DFT results

Formula & Symmetry & System & Functional & Remark & ΔE_sub [eV] \\
\hline
Cd2CsRbSb2 & #164 & Ge_Sb, 1 in 8 & LDA & doubtful: it includes the strain energy of another functional's geometry & 1.3 \\
BiGa2Sb & #115 & P_Bi, 1 in 8 & GGA-PBEsol & - & -0.6 \\
OScZr3 & #221 & Ti_Sc, 1 in 8 & r²SCAN & - & -0.1 \\
Hf3Ti2Ge3 & P63/mcm & Si substituting for Ge, 1 in 12 & SevenNet-0 (machine-learned potential) & - & -0.2 \\
CHf2Zn & #194 & P_C, 1 in 8 & MACE-MPA-0 (machine-learned potential) & - & 0.8 \\
delafossite CuAlO2 & R-3m & Ge substituting for Cu, 1 in 7 & r²SCAN & - & 1.3 \\
LaO4Sc2 & #141 & In_Sc, 1 in 8 & GGA-PBEsol & - & 2.4 \\
Ge3Ni5Pt3Si5 & #8 & Ru_Ni (next to 3 Ge, 3 Ni, 1 Pt and 3 Si), 1 in 10 & HSE & doubtful: it includes the strain energy of another functional's geometry & -0.6 \\
As2La2Pd & #194 & Pt_Pd, 1 in 6 & MACE-MPA-0 (machine-learned potential) & - & -0.2 \\
AlN7Sc5Y & #8 & C_N (site 2 of 7), 1 in 14 & r²SCAN+D3(BJ) & - & 4.0 \\
C2Hf4InMg & #187 & Cd_In, 1 in 4 & HSE & - & 0.7 \\
ZnTe & P6422 & Au substituting for Zn, 1 in 12 & MS-PBEl & doubtful: it includes the strain energy of another functional's geometry & 0.8 \\